[r2SCAN] W52Ta26Si15P7 metallic glass (remark: a learned potential made the glass; this method failed its lab check): thermal conductivity at 300 K = 4.60 W m-1 K-1, κe at 300 K = 4.09 W m-1 K-1, lattice component of the thermal conductivity at 300 K = 0.51 W m-1 K-1
[r2SCAN] W70B17Si13 metallic glass (remark: a learned potential made the glass; this method failed its lab check): thermal conductivity at 300 K = 4.91 W m-1 K-1, κe at 300 K = 4.39 W m-1 K-1, lattice component of the thermal conductivity at 300 K = 0.52 W m-1 K-1
[r2SCAN] Zr63Al22Cu15 metallic glass (remark: a learned potential made the glass; this method failed its lab check): thermal conductivity at 300 K = 4.73 W m-1 K-1, κe at 300 K = 4.20 W m-1 K-1, lattice component of the thermal conductivity at 300 K = 0.53 W m-1 K-1
[r2SCAN] a-W67N33 (remark: a learned potential made the glass; this method failed its lab check): thermal conductivity at 300 K = 4.10 W m-1 K-1, κe at 300 K = 3.57 W m-1 K-1, lattice component of the thermal conductivity at 300 K = 0.53 W m-1 K-1
[r2SCAN] a-Ta75N25 (remark: a learned potential made the glass; some cells are partly ordered; this method failed its lab check): thermal conductivity at 300 K = 4.17 W m-1 K-1, κe at 300 K = 3.67 W m-1 K-1, lattice component of the thermal conductivity at 300 K = 0.50 W m-1 K-1
[r2SCAN] Mo40Al23Y20Zr17 metallic glass (remark: a learned potential made the glass; this method failed its lab check): thermal conductivity at 300 K = 4.64 W m-1 K-1, κe at 300 K = 4.14 W m-1 K-1, lattice component of the thermal conductivity at 300 K = 0.50 W m-1 K-1
[r2SCAN] a-Zr65N35 (remark: a learned potential made the glass; some cells are partly ordered; this method failed its lab check): thermal conductivity at 300 K = 3.41 W m-1 K-1, κe at 300 K = 2.83 W m-1 K-1, lattice component of the thermal conductivity at 300 K = 0.58 W m-1 K-1
[r2SCAN] W57Cu43 metallic glass (remark: a learned potential made the glass; the alloy has partly unmixed; some cells are partly ordered; this method failed its lab check): thermal conductivity at 300 K = 5.46 W m-1 K-1, κe at 300 K = 4.88 W m-1 K-1, lattice component of the thermal conductivity at 300 K = 0.59 W m-1 K-1
[r2SCAN] Ti37Zr27B20Si16 metallic glass (remark: a learned potential made the glass; this method failed its lab check): thermal conductivity at 300 K = 4.01 W m-1 K-1, κe at 300 K = 3.42 W m-1 K-1, lattice component of the thermal conductivity at 300 K = 0.59 W m-1 K-1
[r2SCAN] amorphous Ni50Ti50 (remark: a learned potential made the glass; this method failed its lab check): thermal conductivity at 300 K = 4.33 W m-1 K-1, κe at 300 K = 3.48 W m-1 K-1, lattice component of the thermal conductivity at 300 K = 0.85 W m-1 K-1
[r2SCAN] a-W60Si20N20 (remark: a learned potential made the glass; this method failed its lab check): thermal conductivity at 300 K = 3.71 W m-1 K-1, κe at 300 K = 3.23 W m-1 K-1, lattice component of the thermal conductivity at 300 K = 0.48 W m-1 K-1
[r2SCAN] Mo62B38 metallic glass (remark: a learned potential made the glass; this method failed its lab check): thermal conductivity at 300 K = 5.62 W m-1 K-1, κe at 300 K = 4.94 W m-1 K-1, lattice component of the thermal conductivity at 300 K = 0.68 W m-1 K-1
[r2SCAN] Ni51Ta49 metallic glass (remark: a learned potential made the glass; this method failed its lab check): thermal conductivity at 300 K = 5.19 W m-1 K-1, κe at 300 K = 4.67 W m-1 K-1, lattice component of the thermal conductivity at 300 K = 0.53 W m-1 K-1
[r2SCAN] amorphous Ca68Zr20B7P5 (remark: a learned potential made the glass; the alloy has partly unmixed; this method failed its lab check): thermal conductivity at 300 K = 5.38 W m-1 K-1, κe at 300 K = 5.02 W m-1 K-1, lattice component of the thermal conductivity at 300 K = 0.37 W m-1 K-1
[r2SCAN] Zr39Cu33Ti28 metallic glass (remark: a learned potential made the glass; some cells are partly ordered; this method failed its lab check): thermal conductivity at 300 K = 5.02 W m-1 K-1, κe at 300 K = 4.38 W m-1 K-1, lattice component of the thermal conductivity at 300 K = 0.64 W m-1 K-1
[r2SCAN] a-W50Si10B40 (remark: a learned potential made the glass; this method failed its lab check): thermal conductivity at 300 K = 4.50 W m-1 K-1, κe at 300 K = 4.01 W m-1 K-1, lattice component of the thermal conductivity at 300 K = 0.49 W m-1 K-1
[r2SCAN] W71Ni29 metallic glass (remark: a learned potential made the glass; some cells are partly ordered; this method failed its lab check): thermal conductivity at 300 K = 6.02 W m-1 K-1, κe at 300 K = 5.45 W m-1 K-1, lattice component of the thermal conductivity at 300 K = 0.57 W m-1 K-1
[r2SCAN] a-W49Ni30N21 (remark: a learned potential made the glass; this method failed its lab check): thermal conductivity at 300 K = 4.49 W m-1 K-1, κe at 300 K = 3.98 W m-1 K-1, lattice component of the thermal conductivity at 300 K = 0.51 W m-1 K-1
[r2SCAN] amorphous Mo59Ta41 (remark: a learned potential made the glass; this method failed its lab check): thermal conductivity at 300 K = 6.88 W m-1 K-1, κe at 300 K = 6.28 W m-1 K-1, lattice component of the thermal conductivity at 300 K = 0.60 W m-1 K-1
[r2SCAN] W51Y20Al17Ta12 metallic glass (remark: a learned potential made the glass; some cells are partly ordered; this method failed its lab check): thermal conductivity at 300 K = 4.35 W m-1 K-1, κe at 300 K = 3.91 W m-1 K-1, lattice component of the thermal conductivity at 300 K = 0.44 W m-1 K-1
[r2SCAN] Zr63Ta37 metallic glass (remark: a learned potential made the glass; some cells are partly ordered; this method failed its lab check): thermal conductivity at 300 K = 5.98 W m-1 K-1, κe at 300 K = 5.46 W m-1 K-1, lattice component of the thermal conductivity at 300 K = 0.52 W m-1 K-1
[r2SCAN] amorphous Ni44Ta31B18P7 (remark: a learned potential made the glass; this method failed its lab check): thermal conductivity at 300 K = 4.33 W m-1 K-1, κe at 300 K = 3.83 W m-1 K-1, lattice component of the thermal conductivity at 300 K = 0.50 W m-1 K-1
[r2SCAN] Zr66.7Ni33.3 metallic glass (remark: a learned potential made the glass; this method failed its lab check): thermal conductivity at 300 K = 5.04 W m-1 K-1, κe at 300 K = 4.43 W m-1 K-1, lattice component of the thermal conductivity at 300 K = 0.61 W m-1 K-1
[r2SCAN] W45B32Ta23 metallic glass (remark: a learned potential made the glass; this method failed its lab check): thermal conductivity at 300 K = 4.71 W m-1 K-1, κe at 300 K = 4.19 W m-1 K-1, lattice component of the thermal conductivity at 300 K = 0.52 W m-1 K-1
[r2SCAN] amorphous Nb70Ge30 (remark: a learned potential made the glass; this method failed its lab check): thermal conductivity at 300 K = 4.92 W m-1 K-1, κe at 300 K = 4.23 W m-1 K-1, lattice component of the thermal conductivity at 300 K = 0.69 W m-1 K-1